DFT results

When the reaction SiH4* → SiH3* + H* on Si-terminated tetragonal WSi2(112) precovered with 18.5 W per nm² (1.24 nm² cell) is calculated with RPBE//rev-vdW-DF2 (remark: an adsorbed state may be short-lived; the surface itself rearranges; the layer rearranges into a higher form than its reference, and a lower one may exist; the layer is metastable; only an estimate, as no saddle converged), the ETS − E(separately adsorbed products) is 1.49 eV.
When the reaction H2* → 2 H* on Mo(321) precovered with 1.8 PhEt per nm² (1.67 nm² cell, PhEt: ethylbenzene) is calculated with RPBE//rev-vdW-DF2, the ETS − E(separately adsorbed products) is 0.75 eV and the saddle-point energy with respect to the gaseous reactant is 0.01 eV.
We ran RPBE//rev-vdW-DF2 on the surface step MoO2Br2* + Si* → MoO2Br* + SiBr* on the Si-terminated Mo3Si(110) surface carrying 17.7 preadsorbed Si per nm² (surface cell area 1.35 nm²) (remark: the surface itself rearranges; the layer rearranges into a higher form than its reference, and a lower one may exist; the search may have missed a lower arrangement of the layer; a lower path, on which other bonds change too, may exist) and found that its ETS − E(separately adsorbed products) is 1.42 eV and its difference in gas-referenced transition-state energy between the covered and clean surfaces (covered − clean) is 1.03 eV.
When the reaction BH3* + F* → BH2* + HF* on Ru(0001) precovered with 11.8 F per nm² (1.02 nm² cell) is calculated with RPBE//rev-vdW-DF2 (remark: an adsorbed state may be short-lived; only an estimate, as no saddle converged), the ETS − E(separately adsorbed products) is 2.88 eV.
When the reaction H2O* + F* → HF* + OH* on Ir(211) precovered with 12.8 F per nm² (surface cell area 1.09 nm²) is calculated with RPBE//rev-vdW-DF2 (remark: the layer rearranges into a higher form than its reference, and a lower one may exist; an adsorbed state may be short-lived; the top lies below the separated reactants or products), the ETS − E(separately adsorbed products) is -0.40 eV.
We ran rev-vdW-DF2 on the elementary step SiHCl3* → SiHCl2* + Cl* on the Si termination of tetragonal MoSi2(112) at 14.5 nm⁻² F precoverage (surface cell area 1.24 nm²) (remark: this method missed its lab check on clean surfaces' barriers; the surface itself rearranges; the layer rearranges into a higher form than its reference, and a lower one may exist; an adsorbed state may be short-lived; the layer has a lower arrangement that the search missed; may include a further rebuilding of the surface) and found that its ETS − E(separately adsorbed products) is 2.49 eV.
We ran r2SCAN+rVV10//rev-vdW-DF2 on the reaction Al(CH3)3* → Al(CH3)2* + CH3* on Al-terminated RuAl(100) precovered with 6.5 CH3 per nm² (surface cell area 1.07 nm²) (remark: the same calculation in rev-vdW-DF2 missed its lab check on clean surfaces' barriers; the layer rearranges into a higher form than its reference, and a lower one may exist; an adsorbed state may be short-lived; only an estimate, as no saddle converged) and found that its ETS − E(separately adsorbed products) is 0.79 eV.
We ran rev-vdW-DF2 on *CH3OH → *CH2OH + *H on Rh(111) predosed with oxygen to 11.9 atoms nm⁻² (surface cell area 1.01 nm²) (remark: this method missed its lab check on clean surfaces' barriers; the layer rearranges into a higher form than its reference, and a lower one may exist; the barrier may be too high, as the path starts above the reactants' lowest state) and found that its ETS − E(separately adsorbed products) is 0.27 eV.